DFT results

We ran PBEsol on ordered Mg0.25Cd0.5Zn0.25Te0.25S0.75 (space group P1) and found that its mean bond length at the S site for 4-fold coordination is 2.474 Å.

We ran PBE on Au3NbSe2S2 (space group Cmm2) and found that its mean bond length at the S site for 4-fold coordination is 2.474 Å.

When ordered CdSe0.1S0.1Te0.8 (space group Pm) is calculated with PBEsol, the mean bond length at the S site for 4-fold coordination is 2.609 Å and the mean bond length at the Se site for 4-fold coordination is 2.703 Å.

We ran PBEsol on ordered AgGaSe1.5S0.5 (space group C2) and found that its mean bond length at the S site for 4-fold coordination is 2.397 Å and its mean bond length at the Se site for 4-fold coordination is 2.527 Å.

We ran PBEsol on ordered CdSe0.25S0.5Te0.25 (space group Pmm2) and found that its mean bond length at the S site for 4-fold coordination is 2.547 Å.

When Zn6TeSO4 (space group Cm) is calculated with PBE, the mean bond length at the S site for 4-fold coordination is 2.387 Å and the mean bond length at the Te site for 4-fold coordination is 2.642 Å.

We ran PBE on Hg2ZnTeS2 (space group Imm2) and found that its mean bond length at the S site for 4-fold coordination is 2.554 Å.

When MgCdSeS (space group Cm) is calculated with PBEsol, the mean bond length at the S site for 4-fold coordination is 2.503 Å and the mean bond length at the Se site for 4-fold coordination is 2.588 Å.